[r²SCAN with semicore states] amorphous Ga-Zn oxide (Ga:Zn = 1:1), Zn atom (bonded to 4 O at 1.94 to 2.21 Å), defect-free, quenched sample 1 (remark: such values missed their lab check; a learned potential made the glass): ⁶⁷Zn quadrupolar coupling constant C_Q = 29.8 MHz
[HSE06 on r²SCAN geometries] amorphous InGaZnO4 quenched at 3 K/ps, Zn atom (bonded to 3 O; to 4 O without the defect; 2.89 Å from the defect) at interstitial H (charge -1; as a hydroxyl; nearest metals Zn at 2.3 Å, Zn at 2.6 Å, Zn at 2.6 Å, In at 2.7 Å and Zn at 2.9 Å) (remark: such values missed their lab check; a learned potential made the glass; metals trap two of the electrons, and in HSE06 such forms are almost never as stable as charge +1; includes a lasting rearrangement of the glass): ⁶⁷Zn quadrupolar coupling constant C_Q = 7.8 MHz
[r2SCAN] amorphous In-Zn oxide (In:Zn = 1:5), Zn atom (bonded to 5 O; 3.23 Å from the defect) at interstitial H (charge +1; as a hydroxyl; nearest metals Zn at 2.4 Å, Zn at 2.4 Å, Zn at 2.4 Å, Zn at 2.5 Å and Zn at 2.5 Å) (remark: such values missed their lab check; a learned potential made the glass): ⁶⁷Zn quadrupolar coupling constant C_Q = 17.8 MHz, η (EFG) = 0.56
[r2SCAN] In-Zn-O in the amorphous phase (In:Zn at. ratio 1:3), Zn atom (bonded to 4 O; 2.83 Å from the defect) at interstitial H (charge +1; as a hydroxyl; nearest metals Zn at 2.4 Å, Zn at 2.5 Å, Zn at 2.6 Å, In at 2.7 Å and Zn at 2.8 Å) (remark: such values missed their lab check; a learned potential made the glass; includes a lasting rearrangement of the glass): ⁶⁷Zn quadrupolar coupling constant C_Q = -22.8 MHz, η (EFG) = 0.47
[HSE06 on r²SCAN geometries] amorphous InGaZnO_x (In/Ga/Zn molar ratio 1/1/4), Zn atom (bonded to 4 O at 1.92 to 2.09 Å), defect-free quenched configuration #1 (remark: such values missed their lab check; a learned potential made the glass): ⁶⁷Zn quadrupolar coupling constant C_Q = 20.4 MHz
[HSE06 on r²SCAN geometries] Ga-Zn-O in the amorphous phase (Ga:Zn at. ratio 1:2), Zn atom (bonded to 3 O; to 4 O without the defect; 1.63 Å from the defect) at an O vacancy holding one H (charge -1; as H on metal; the missing O was bonded to 4 Zn; nearest metals Zn at 1.6 Å, Zn at 1.8 Å, Zn at 1.9 Å, Zn at 2.1 Å and Zn at 2.9 Å) (remark: such values missed their lab check; a learned potential made the glass; it may ionize in a larger cell; metals trap two of the electrons, and in HSE06 such forms are almost never as stable as charge +1): ⁶⁷Zn quadrupolar coupling constant C_Q = -14.3 MHz
[HSE06 on r²SCAN geometries] amorphous InGaZnO_x (In/Ga/Zn molar ratio 1/1/2), Zn atom (bonded to 4 O at 1.91 to 2.02 Å), defect-free quenched configuration #1 (remark: such values missed their lab check; a learned potential made the glass; the sign means little, as η is near 1): ⁶⁷Zn quadrupolar coupling constant C_Q = -23.6 MHz
[HSE06 on r²SCAN geometries] In-Zn-O in the amorphous phase (In:Zn at. ratio 1:2), Zn atom (bonded to 4 O; 2.45 Å from the defect) at interstitial H (charge +1; as a hydroxyl; nearest metals Zn at 2.4 Å, Zn at 2.6 Å, Zn at 2.6 Å, In at 2.7 Å and Zn at 2.8 Å) (remark: such values missed their lab check; a learned potential made the glass; the sign means little, as η is near 1): ⁶⁷Zn quadrupolar coupling constant C_Q = -22.3 MHz